DFT results

Within HSE06, substitutional scandium on the indium site (ScIn) in ordered In$_{0.25}$Al$_{0.75}$P (P$\bar{4}$3m, cubic) (ordered phase of the alloy) is found to have a distance from the Sc atom to its nearest neighbour, P (charge 0) of 2.52 Å and a displacement of the Sc atom from the lattice site (charge 0) of 0.01 Å.